{"compound": "silicon vacancy close to the Si(001)/Si3N4 interface", "system": "site with 4 bonded Si neighbours, 9.3 Å into Si from interface 2", "method": "HISS", "remark": "one site in one model; a nearby site is lower; a lower state of another sort isn't counted; the defect moves or rebonds away from this site; the same calculation in HSE06 missed its lab check", "0/-1 trap level above the silicon valence band edge [eV]": 0.86, "-1/-2 trap level above the silicon valence band edge [eV]": 1.29}
{"compound": "a Si dangling bond (backed by three O) near the interface of SiO2 on Si(001) (model 3)", "system": "3.6 Å into the amorphous SiO2 from interface 2", "method": "HISS", "remark": "one site in one model; one charge is only metastable; the same calculation in HSE06 missed its lab check", "0/-1 trap level above the silicon valence band edge [eV]": 2.27}